First-principles data

ZnICl (I212121) was studied in r²SCAN, where its volume equals 33.5 Å³ per atom.